First-principles data

Compound & Symmetry & Case & Method & Remark & Result & experiment \\
\hline
magnesite (CMgO$_{3}$) & - & neutral Li in an interstitial position ($\mathrm{Li_{i}}$), periodic cell with 40 atoms & TPSS & - & computed widest gap near the Fermi level 2.814 eV; computed gap between filled and empty levels 1.582 eV & - \\
HfSnO4 & Pmn21 & Bi substituting for Sn, 1 in 4 & GGA-PBEsol & doubtful: it includes the strain energy of another functional's geometry & substitution energy 2.77 eV & - \\
L12 TiZn3 & Pm-3m & (111) surface, 8.9 Å film & optB86b-vdW & - & density of states within about 0.2 eV of the Fermi level 0.870 states/eV per atom & - \\
L10 GaMn & - & - & GGA-PBE & - & density of states within about 0.2 eV of the Fermi level 0.470 states/eV per atom; mean Fermi velocity 5.244 10⁵ m/s; spin polarisation near the Fermi level -27.77 %; largest spin moment on one atom 2.464 μB & - \\
ScGa3O6 & Cm & neutral O vacancy (next to 3 Ga), 30-atom cell & HSE & - & computed widest gap near the Fermi level 3.943 eV; computed gap between filled and empty levels 3.943 eV & - \\
MoS$_{4}$Ti & Cm, #8 & - & r2SCAN+rVV10 & doubtful: it includes the strain energy of another functional's geometry & formation energy -1.14 eV/atom & - \\
AsZn(010) surface & Pbca, #61 & film 11.0 angstroms in thickness & SCAN & doubtful: it includes the strain energy of another functional's geometry & surface energy 0.57 J/m2 & - \\
rock-salt ScN & Fm-3m & (001) surface, 11.2 Å film & GGA-PBE & doubtful: it includes the strain energy of another functional's geometry & surface energy 1.14 J/m2 & - \\
Ge$_{2}$In$_{2}$O$_{7}$ & Fd$\bar{3}$m, #227 & neutral O vacancy (VO) (4-fold site), periodic cell with 44 atoms & HSE06@PBE & - & computed widest gap near the Fermi level 2.282 eV; computed gap between filled and empty levels 2.282 eV & undoped Ge2In2O7 (C2/m): band gap 4.43 eV \\
Al$_{5}$GaN$_{6}$ & Cm, #8 & neutral N vacancy (VN) (site 4 of 6), 24-atom supercell, elemental reference states & GGA-PBE & - & formation energy 4.22 eV & - \\
Hg$_{3}$Se$_{2}$Te(010) surface & Imm2, #44 & film 6.8 angstroms in thickness & PBE+D3(BJ) & - & electron affinity 4.51 eV & - \\
ordered Hf$_{0.5}$Zr$_{0.5}$O$_{2}$(100) surface & P2$_{1}$, #4 & film 5.1 angstroms in thickness & r²SCAN & - & ionization energy 7.63 eV & - \\